Computed values

DFT (PBEsol) predicts that Pd5HgSe (P4/mmm) has a calculated density of 11.96 g cm⁻³ and a DOS at the Fermi level of 0.29 per eV per atom.
r²SCAN with independent particles and r²SCAN's gap, where absorption reaches 1 per μm predicts that the cesium indium bismuth hydride Cs2InBiH2 (Imm2) (gap: own, wavelength: 589, thickness: 500) (remark: by direct transitions alone, 0.11 eV above the indirect gap) has a threshold energy hν for an absorption coefficient of 1 per micron of 1.55 eV.
DFT (PBEsol) predicts that the lithium lanthanum antimonide LiLaSb2 (I4/mmm) has a resistivity ρ at 300 K of 37 μΩ-cm.
r²SCAN, for the best-conducting or the mean polarisation gives the palladium aluminum iodide Pd2AlI (I4/mmm) a lowest plasmon energy ħω_p (highest-conductivity or averaged polarization) of 17.15 eV.